Computed values

amorphous SiO2 with a surface OH density of 4.1 nm⁻², etch step (*O)3SiF + PF3(g) → (*O)2SiF2 + *OPF2 (PF3 breaking the Si-O back bond), site: Si, initial bonds: F 1.58 Å, O 1.60 Å, O 1.61 Å, O 1.63 Å, bond broken: 1.63 Å, cell area: 1.45 nm²
functional: r2SCAN+rVV10
remark: one patch of a glass that a learned potential made; one site of one small amorphous model; the reference surface relaxed to a lower form; the surface is metastable, as it has a lower form
ZPE(TS) − ZPE(adsorbed reactant): -0.01 eV
zero-point correction to the barrier measured from the separated reactants: 0.01 eV
ZPE correction to E_ads (before reaction): 0.02 eV
zero-point energy correction to the reaction energy relative to the separated reactants: 0.02 eV

reaction MoH2Cp2* → MoH2(Cp)* + (Cp)* on Mo(110) precovered with 1.1 (Cp) per nm², A = 1.75 nm²
functional: optB88-vdW//rev-vdW-DF2
remark: the same calculation in rev-vdW-DF2 missed its lab check on clean surfaces' barriers; the barrier may be far too high, as the path may not begin at the reactant's lowest pose; the clean surface was searched harder than the layer; the clean surface's value is doubtful
coverage-induced shift of the transition-state energy from its clean-surface value, both relative to the gas phase: 0.45 eV